First-principles data

Q: What does DFT-LDA give for FeAg (space group P4/mmm) (remark: doubtful: it includes the strain energy of another functional's geometry)?
A: The mixing enthalpy (reference states: Ag and Fe, both in space group Fm-3m) is 496.7 meV atom⁻¹.